Si substituting for Ru at the coincidence interface of RuAl(110) with Ta-terminated WC-type TaN(0001), one solute atom per 1.51 nm², matched at 6:10 surface cells, rotated by 24.7°, TaN strained by 1.6% and -0.5% | RPBE (remark: not checked against measurements; an idealized interface, with no sites tried inside the TaN; a lower, rearranged form isn't counted) | minimum segregation energy over all sites, relative to a substitutional site in bulk RuAl (negative if bound): -0.22 eV